Relaxed structures from a DFT study of Cu on Ga's site next to O on As's site in GaAs (F-43m)

They can include metastable forms, forms that only their symmetry keeps from distorting, and reference structures, such as a clean host or a free molecule. Many lattices were held, and may come from another functional. Learned potentials proposed many of the starting structures, and made any amorphous part.

A supercell with the defect (107 As, 1 Cu, 107 Ga and 1 O atoms, charge -1), relaxed in r2SCAN:
216
Lattice="0 0 -17.0037 17.0042 0 0 0 -17.0043 0" pbc="T T T"
Ga 8.505 -14.175 -16.998
Ga 5.648 -11.356 -17.001
Ga 2.828 -8.499 -16.999
Ga 14.175 -8.506 -17
Ga 11.33 -5.674 -17
Ga 8.497 -2.829 -17
Ga 14.192 -2.812 -16.967
Ga 2.704 -14.3 -16.735
As 7.08 -15.585 -15.585
As 12.771 -15.592 -15.592
As 15.683 -12.856 -15.601
As 4.235 -12.769 -15.555
As 9.923 -12.754 -15.586
As 12.79 -9.955 -15.582
As 1.419 -9.923 -15.585
As 7.073 -9.93 -15.584
As 4.249 -7.08 -15.587
As 9.911 -7.092 -15.583
As 15.589 -7.081 -15.588
As 12.748 -4.255 -15.591
As 1.41 -4.231 -15.594
As 7.047 -4.213 -15.582
As 9.922 -1.414 -15.588
As 15.616 -1.383 -15.615
As 4.146 -1.319 -15.605
O 1.738 -15.269 -15.266
Ga 2.705 -16.736 -14.299
Ga 0.269 -14.3 -14.3
Ga 8.505 -16.999 -14.174
Ga 5.687 -14.152 -14.151
Ga 11.351 -14.186 -14.186
Ga 14.241 -11.405 -14.18
Ga 2.852 -11.317 -14.152
Ga 8.511 -11.335 -14.171
Ga 0.005 -8.499 -14.175
Ga 5.668 -8.493 -14.172
Ga 11.357 -8.516 -14.174
Ga 2.817 -5.652 -14.187
Ga 14.173 -5.659 -14.171
Ga 8.487 -5.647 -14.174
Ga 5.598 -2.762 -14.182
Ga 11.345 -2.831 -14.171
Ga 16.955 -2.808 -14.204
Ga 14.193 -0.047 -14.2
As 15.684 -15.602 -12.857
As 1.399 -1.319 -12.858
As 4.236 -15.555 -12.768
As 9.923 -15.586 -12.754
As 1.449 -12.769 -12.769
As 12.769 -12.765 -12.766
As 9.927 -9.919 -12.754
As 15.596 -9.927 -12.762
As 1.417 -7.08 -12.755
As 7.083 -7.076 -12.754
As 12.758 -7.086 -12.756
As 4.236 -4.232 -12.768
As 9.918 -4.246 -12.756
As 7.075 -1.408 -12.762
As 7.099 -12.742 -12.742
As 4.261 -9.904 -12.743
As 15.592 -4.25 -12.748
As 12.752 -1.411 -12.747
Ga 5.649 -17.001 -11.355
Ga 14.241 -14.181 -11.406
Ga 0.003 -11.356 -11.356
Ga 2.822 -2.762 -11.406
Ga 0 0.001 -11.351
Ga 2.853 -14.152 -11.317
Ga 8.511 -14.172 -11.334
Ga 5.675 -11.329 -11.329
Ga 11.352 -11.343 -11.343
Ga 2.832 -8.493 -11.335
Ga 8.506 -8.497 -11.338
Ga 14.175 -8.508 -11.343
Ga 5.66 -5.651 -11.344
Ga 11.337 -5.667 -11.341
Ga 17.002 -5.663 -11.337
Ga 8.496 -2.828 -11.343
Ga 14.17 -2.834 -11.34
Ga 11.341 -0.001 -11.335
As 12.791 -15.582 -9.956
As 1.421 -4.213 -9.957
As 1.419 -15.585 -9.924
As 7.074 -15.583 -9.93
As 9.928 -12.754 -9.919
As 15.596 -12.761 -9.928
As 4.262 -12.742 -9.905
As 1.42 -9.93 -9.931
As 7.09 -9.914 -9.914
As 12.758 -9.921 -9.921
As 4.25 -7.076 -9.921
As 9.921 -7.083 -9.919
As 15.591 -7.088 -9.921
As 12.753 -4.251 -9.92
As 7.082 -4.246 -9.922
As 4.242 -1.408 -9.929
As 9.915 -1.413 -9.921
As 15.59 -1.414 -9.925
Ga 2.83 -16.999 -8.499
Ga 8.494 -17.002 -8.51
Ga 14.176 -17.001 -8.506
Ga 0.005 -14.175 -8.499
Ga 5.67 -14.171 -8.493
Ga 11.358 -14.175 -8.516
Ga 2.833 -11.335 -8.493
Ga 8.507 -11.338 -8.497
Ga 14.176 -11.343 -8.507
Ga 0.002 -8.511 -8.511
Ga 5.666 -8.497 -8.498
Ga 11.34 -8.503 -8.503
Ga 8.501 -5.665 -8.503
Ga 14.172 -5.669 -8.504
Ga 2.83 -5.647 -8.517
Ga 0.004 -2.829 -8.507
Ga 5.661 -2.829 -8.508
Ga 11.336 -2.832 -8.504
As 4.25 -15.586 -7.081
As 9.912 -15.583 -7.092
As 15.59 -15.588 -7.082
As 1.418 -12.754 -7.081
As 7.085 -12.754 -7.076
As 12.759 -12.756 -7.086
As 4.25 -9.919 -7.077
As 9.921 -9.919 -7.083
As 15.591 -9.921 -7.089
As 1.421 -7.092 -7.093
As 7.085 -7.083 -7.083
As 12.754 -7.085 -7.085
As 15.589 -4.25 -7.089
As 4.248 -4.246 -7.087
As 9.919 -4.25 -7.085
As 1.416 -1.414 -7.083
As 7.083 -1.413 -7.089
As 12.754 -1.415 -7.089
Ga 11.331 -17.001 -5.673
Ga 2.818 -14.186 -5.653
Ga 14.174 -14.172 -5.658
Ga 5.661 -11.343 -5.652
Ga 11.338 -11.341 -5.667
Ga 17.002 -11.337 -5.663
Ga 8.502 -8.503 -5.665
Ga 14.173 -8.505 -5.668
Ga 0.003 -5.674 -5.674
Ga 5.663 -5.667 -5.667
Ga 11.339 -5.666 -5.666
Ga 2.833 -2.831 -5.66
Ga 8.5 -2.832 -5.668
Ga 14.179 -2.825 -5.661
Ga 5.669 -0.001 -5.664
Ga 17.002 -0.003 -5.651
Ga 8.488 -14.175 -5.646
Ga 2.83 -8.516 -5.647
As 12.749 -15.592 -4.255
As 15.594 -12.748 -4.25
As 12.753 -9.921 -4.251
As 15.589 -7.088 -4.251
As 1.413 -4.256 -4.257
As 7.084 -4.251 -4.252
As 12.754 -4.25 -4.25
As 4.257 -1.411 -4.252
As 9.915 -1.415 -4.251
As 1.412 -15.592 -4.234
As 7.048 -15.582 -4.213
As 4.238 -12.765 -4.235
As 9.919 -12.756 -4.246
As 1.422 -9.955 -4.214
As 7.083 -9.921 -4.246
As 4.248 -7.085 -4.246
As 9.919 -7.085 -4.25
As 15.586 -1.418 -4.239
Ga 8.498 -17 -2.828
Ga 14.193 -16.969 -2.812
Ga 5.598 -14.181 -2.763
Ga 11.346 -14.172 -2.83
Ga 16.958 -14.203 -2.809
Ga 2.824 -11.405 -2.763
Ga 8.497 -11.343 -2.829
Ga 14.171 -11.341 -2.834
Ga 0.004 -8.507 -2.829
Ga 5.661 -8.508 -2.829
Ga 11.336 -8.505 -2.832
Ga 2.833 -5.659 -2.831
Ga 8.5 -5.669 -2.832
Ga 14.179 -5.661 -2.825
Ga 0.037 -2.812 -2.812
Ga 5.663 -2.834 -2.835
Ga 11.343 -2.826 -2.825
Ga 2.804 -0.047 -2.811
As 9.922 -15.588 -1.414
As 15.619 -15.614 -1.386
As 7.076 -12.761 -1.408
As 12.754 -12.748 -1.41
As 4.242 -9.927 -1.408
As 9.915 -9.921 -1.413
As 15.59 -9.924 -1.414
As 1.416 -7.081 -1.415
As 7.083 -7.089 -1.413
As 12.753 -7.088 -1.416
As 9.915 -4.25 -1.415
As 4.256 -4.25 -1.412
As 15.586 -4.238 -1.419
As 1.39 -1.382 -1.388
As 7.079 -1.414 -1.415
As 12.765 -1.418 -1.418
As 4.147 -15.602 -1.32
As 1.403 -12.856 -1.321
Cu 16.778 -0.226 -0.226
Ga 14.196 -14.203 -0.047
Ga 0 -11.353 0
Ga 11.341 -11.337 -0.002
Ga 8.493 -8.511 0.002
Ga 5.667 -5.663 -0.003
Ga 17.001 -5.651 -0.004
Ga 2.8 -2.808 -0.049
Ga 5.653 0.001 0
Ga 11.353 -0.003 -0.002
